| Formula | System | Theory | Remark | Initial-state contribution to the In 1s binding energy shift from the average over In atoms in the defect-free film [eV] | Initial-state indium 1s core-electron binding energy minus that of the same atom without the defect [eV] |
|---|---|---|---|---|---|
| InGaZnO4 (amorphous, low density, 5.53 g/cm³) | In atom (bonded to 4 O and 1 H; to 5 O without the defect; 2.18 Å from the defect) at an O vacancy holding one H (charge -1; as H on metal; the missing O was bonded to 3 In and 1 Zn; nearest metals In at 1.7 Å, Zn at 2.0 Å, In at 2.5 Å, In at 2.7 Å and In at 2.8 Å) | r2SCAN | not checked against measurements; a learned potential made the glass; it may ionize in a larger cell; metals trap two of the electrons, and in HSE06 such forms are almost never as stable as charge +1; without the cell's charged background, about 0.2 eV higher per unit of positive charge; with the core hole its sign may differ | -0.13 | -0.20 |